With harmonic transition-state theory on r2SCAN+rVV10//rev-vdW-DF2, we obtain for the reaction Cu(P(CH3)3)(acac)* → Cu(CH3C(O)CHC(CH2)O)(P(CH3)3)* + H* on Al-terminated θ-CuAl2(001) precovered with 15.9 Al per nm² (1.83 nm² cell, acac: acetylacetonate) (remark: the same calculation in rev-vdW-DF2 missed its lab check on clean surfaces' barriers; an adsorbed state may be short-lived; the surface itself rearranges; may be too fast, as any rise to the separated fragments isn't counted) a log10(k_f/s⁻¹) at 200 °C of 1.3, a log10(k_f/s⁻¹) at 300 °C of 3.4 and a log10(k_f/s⁻¹) at 400 °C of 4.9.